heterobilayer with PtS2 on top of polar CuBiP2S6, commensurate √3×√3/1×1 stack, 30° relative rotation, matching strain applied to the polar layer, its dipole moment directed away from PtS2, which faces its copper-free side by HSE06-D3(BJ) on r2SCAN+rVV10 geometries (remark: not checked against measurements) → electric potential of the vacuum above relative to the vacuum below -0.399 V
1L AlSe (GaSe type) on polar 1L Ga2Se3 (α-In2Se3 type), 1×1/1×1 commensurate cells, polar layer strained to fit, polarization directed away from AlSe (GaSe type), which sits on the polar layer's sixfold face by optB86b-vdW (remark: not checked against measurements) → electric potential of the vacuum above relative to the vacuum below -1.019 V
single-layer H-WTe2 atop polar single-layer CuInP2S6, √3×√3 on 1×1 cells, rotated by 30°, the polar layer strained to fit, the polar layer's dipole away from H-WTe2, which lies on its side without the Cu by optB86b-vdW (remark: not checked against measurements) → electric potential of the vacuum above relative to the vacuum below -0.300 V